DFT results

formula  system  theory  defect's donor level, below the conduction-band bottom [eV]  defect's acceptor level, above the valence-band top [eV]  defect's deepest level, from the nearer band edge [eV]
α-zinc pyrovanadate  Mn replacing vanadium  r2SCAN, against HSE06's band edges  2.82  2.92  1.22